{"formula": "ordered Mg0.25Zn0.75ZrRh", "sg": "I4mm", "case": "-2.4% [001] uniaxial strain", "xc": "HSE12s", "DOS near E_F (about ±0.4 eV) [states/eV per atom]": 0.481, "strain energy [meV per atom]": 3.766, "uniaxial stress (tension positive) [GPa]": -3.245}